Computed values

Within r²SCAN, TiRh3 (space group Pm-3m) (at 300 K) is found to have a Λ_median of heat-carrying phonons of 24 nm, a κ-weighted median phonon speed of 2.1 km/s and a κ-weighted median phonon relaxation time of 12 ps.

Sr3Ge2B6O16 (space group P-1) (at 300 K) was studied in r²SCAN, where its Λ_median of heat-carrying phonons equals 26 nm, its κ-weighted median phonon speed equals 3.2 km/s and its κ-weighted median phonon relaxation time equals 7.5 ps.